Calculated properties

- amorphous In₁₀Sb₂₀Se₇₀: r2SCAN+rVV10 (remark: a learned potential made the glass) mass density (ρ) 5.058 g/cm3, Young's modulus 20.6 GPa, bond length (mean) 2.625 Å, energy of formation from the elements -0.205 eV per atom
- amorphous 39.9Bi₂O₃-60.1TeO₂ (mol%): r2SCAN+rVV10 (remark: a learned potential made the glass) mass density (ρ) 7.179 g/cm3, Young's modulus 38.9 GPa, ⟨CN_cation⟩ 4.77, bond length (mean) 2.194 Å, energy of formation from the elements -1.23 eV per atom
- amorphous Ge21As5Se74: DFT (r2SCAN) (remark: a learned potential made the glass) total dielectric constant (electronic + ionic) 8.18
- amorphous Si₅₀Ge₁₂Se₃₈: r2SCAN with HSE06's shift (remark: a learned potential made the glass) index of refraction (n) for 1550 nm light 3.008
- amorphous 80.2SiO₂-16.8B₂O₃-3P₂O₅ (mol%): r2SCAN with HSE06's shift (remark: a learned potential made the glass) calculated Tauc bandgap E_g 8.09 eV, index of refraction (n) for 633 nm light 1.467
- amorphous Hf82Al12Ba6 oxide: r2SCAN with HSE06's shift (remark: a learned potential made the glass) calculated Tauc bandgap E_g 5.52 eV, index of refraction (n) for 633 nm light 2.041
- amorphous 51.3TiO₂-44ZrO₂-4.7Nb₂O₅ (mol%): DFT (r2SCAN) (remark: a learned potential made the glass) total dielectric constant (electronic + ionic) 27.4
- amorphous Ge28As10Si10Se52: r2SCAN with HSE06's shift (remark: a learned potential made the glass; this method failed a lab check: Tauc gap, between like materials) calculated Tauc bandgap E_g 1.28 eV
- amorphous Si₁₆Ge₅Te₇₉: hybrid DFT (HSE06) (remark: a learned potential made the glass) calculated E_g excluding tail states 1.48 eV
- amorphous Sb₂₁Ge₁₈Se₆₁: r2SCAN with HSE06's shift (remark: a learned potential made the glass; this method failed a lab check: Tauc gap, between like materials) calculated Tauc bandgap E_g 1.56 eV
- amorphous B50Al31P19 oxide: DFT (r2SCAN) (remark: a learned potential made the glass) total dielectric constant (electronic + ionic) 4.21
- amorphous As₁₀In₆Te₇₆Se₈: r2SCAN+rVV10 (remark: a learned potential made the glass) mass density (ρ) 5.637 g/cm3, Young's modulus 20.6 GPa, average coordination number 2.47, bond length (mean) 2.773 Å, energy of formation from the elements 0.0372 eV per atom